DFT results

HSE gives NaTlF4 (space group P6_3mc) a calculated bandgap energy of 4.44 eV.
HSE gives HfTi2Sn3B2O9N2 (space group P312) a calculated bandgap energy of 2.40 eV.
HSE predicts that Dy3Sc2Ga3O12 (space group I4_1/acd) (remark: 4f levels left out) has a calculated bandgap energy of 5.57 eV.
r²SCAN+rVV10 gives KSc3O5 (space group Pnma) a calculated bandgap energy of 4.12 eV.